First-principles data

- triclinic samarium lutetium sulfide SmLu3S8 in P1, triclinic: PBEsol mean distance from Sm to its 9 nearest neighbours 2.881 Å